Q: What does LAK on r²SCAN geometries give for an O atom (bonded to 1 In, 2 Ga and 1 Zn; to 2 Ga and 1 Zn without the defect; 3.08 Å from the defect) at interstitial H (charge -1; as a hydroxyl; nearest metals Ga at 2.4 Å, Ga at 2.5 Å, Ga at 2.7 Å, In at 2.8 Å and Ga at 2.9 Å) in non-crystalline InGaZnO4 (remark: such values missed their lab check; a learned potential made the glass; it may ionize in a larger cell; metals trap two of the electrons, and in HSE06 such forms are almost never as stable as charge +1)?
A: The C_Q (e²qQ/h) of ¹⁷O is -1.72 MHz.

Q: What does HSE06 on r²SCAN geometries give for an O atom (bonded to 3 Ga; 3.01 Å from the defect) at interstitial H (charge -1; as H on metal; nearest metals Ga at 1.6 Å, Ga at 2.4 Å, Ga at 2.6 Å, Ga at 2.9 Å and Ga at 2.9 Å) in amorphous Ga2O3 (remark: such values missed their lab check; a learned potential made the glass; the structure isn't a minimum in HSE06; usually not the lowest form at this charge)?
A: The C_Q (e²qQ/h) of ¹⁷O is 5.92 MHz.